Calculated properties

Q: What does r2SCANh give for CrO$_2$ (chromium oxide) [C2/m] (element: Li)?
A: The average binding energy E$_b$ of Li in the voids of the host lattice is 3.89 eV atom⁻¹, the V$_{avg}$ for Li intercalation is 3.89 V, the relative volume change on filling with lithium is 3.4 %, the computed bandgap of the Li-filled structure is 0.00 eV and the mean potential for lithium intercalation is 3.89 V.

Q: What does DFT (r2SCAN) give for rock salt AgCl?
A: The formation energy is -0.62 eV atom⁻¹.
Measurements on it find a formation enthalpy of -127.07 kJ/mol (298.15 K).